DFT results

compound, space group, system, method, remark, result
gallium(III) nitride (GaN), -, "Sc–Li defect pair (Sc_Ga–Li_Ga), net spin 2 μB at charge 0 and 1 μB at charge -1", HSE, the spin is unsure; such values missed their lab check, effective harmonic phonon energy of the q = 0 potential energy curve in the 0/-1 configuration coordinate diagram 34 meV; structural relaxation energy of the q = -1 state from the atomic positions of the q = 0 state 0.65 eV; dimensionless Huang–Rhys coupling constant S for the defect relaxing in charge state -1 from its charge 0 geometry 14; effective harmonic phonon energy of the q = -1 potential energy curve in the 0/-1 configuration coordinate diagram 42 meV
"indium zinc oxide (amorphous, 1 In per 5 Zn)", -, "O atom (bonded to 1 In and 3 Zn; 2.87 Å from the defect) at an O vacancy holding one H (charge +1; as H on metal; the missing O was bonded to 2 In and 1 Zn; nearest metals Zn at 2.0 Å, In at 2.1 Å, In at 2.5 Å, Zn at 2.8 Å and Zn at 3.2 Å)", HSE06 on r2SCAN geometries, such values missed their lab check; a learned potential made the glass, electric quadrupole coupling constant C_Q of the O-17 nucleus -2.26 MHz
reaction Mo(CH2CHCH2)Cp(CO)2* + O* → Mo(cyclo[CCHCHCHCH])(CH2CHCH2)(CO)2* + OH* on Mo(110) precovered with 9.1 O per nm², -, 1.75 nm² cell, rev-vdW-DF2, -, "r(C···H) of the scissile bond in the transition structure 1.43 angstrom; H···O distance in the TS geometry (bond making) 1.19 angstrom; imaginary frequency of the transition state (magnitude, rigid slab) 1213 cm-1; q_Bader(ads) at the TS -2.93 e; ZPVE correction to the forward barrier height -0.11 eV"
amorphous SiO2 with 4.1 OH per nm², -, "reaction O-SiH2Me* + H2O → O-SiHMe(OH)* + H2 (co-reactant's ligand exchange; following O-H* + SiH3Me → O-SiH2Me* + H2; the grafted Si is bonded to one O of the surface), 1.45 nm² cell", HSE06-D3(BJ)//r2SCAN+rVV10, one patch of a glass that a learned potential made, theoretical band gap of the thin slab before the reaction step (surface states included) 7.13 eV; position of the slab's highest filled level on the vacuum scale prior to the reaction step -8.93 eV; energy of the slab's lowest unoccupied state relative to the vacuum level before reaction -1.80 eV; theoretical HOMO–LUMO gap of the thin slab at the TS (including surface states) 5.79 eV; theoretical thin-slab band gap including surface states after the reaction and removal of any gaseous product 6.96 eV; vacuum-aligned highest occupied eigenvalue of the slab in the final state without any gas-phase product -8.41 eV
conversion of adsorbed N₂H₄ to adsorbed NH₂NH plus adsorbed hydrogen on Ru(0001) covered beforehand by 2.0 TMM per nm², -, "1.02 nm² cell, tmm: trimethylenemethane", harmonic transition-state theory on RPBE//rev-vdW-DF2, -, "log10 of the forward rate coefficient in s⁻¹ at 200 °C 6.4; log10 of the forward rate coefficient in s⁻¹ at 300 °C 7.6; log10 of the forward rate coefficient in s⁻¹ at 400 °C 8.4; log10(k_rev/s⁻¹) at 300 °C, per site at unit coverages 0.3"
As substituting for Ga near the interface of HfO₂ on GaAs(110), -, "1.1 Å into the GaAs from interface 2, the lower (110) face of GaAs against HfO2, at a site bonded to 3 As + 1 O", HSE, one site in one model; a metastable level; this method missed its lab check, "thermodynamic charge transition level ε(+2/+1) referenced to the GaAs valence band maximum 0.26 eV; Ec − E(+2/+1), GaAs 0.99 eV; (+2/+1) charge transition level above the VBM of amorphous HfO₂ 3.37 eV; energy from the +2/+1 transition level up to the amorphous HfO₂ CBM 2.18 eV"
Mo2N, I41/amd, Bi on Mo's site, r²SCAN, "not checked against measurements; the host's order may not be its lowest; the perfect host can distort, which makes this less sure; the ideal crystal is unstable in this method; may not be converged with the cell's size", solution energy of Bi relative to bulk Bi and bulk Mo 3.75 eV
o-hafnium dioxide, Pca2₁, "N–N defect pair (N_O–N_O), in its lowest form at each charge", HSE, the supercell may bias an open shell's anisotropy; not checked against measurements, "ΔEf (q = +3, EF = E_VBM) at a hydrostatic volume change ΔV/V0 = -1.5% 239 meV; ΔEf (q = +3, EF = E_VBM) at a hydrostatic volume change ΔV/V0 = +1.5% -261 meV; formation energy at -2% (001) biaxial strain relative to the unstrained crystal, charge state +3, Fermi level at the valence band maximum 524 meV; formation energy at +2% (001) biaxial strain relative to the unstrained crystal, charge state +3, Fermi level at the valence band maximum -616 meV; change in defect formation energy at -1% strain under uniaxial stress along [100], charge state +3, Fermi level at the VBM 135 meV; change in defect formation energy at +1% strain under uniaxial stress along [100], charge state +3, Fermi level at the VBM -142 meV"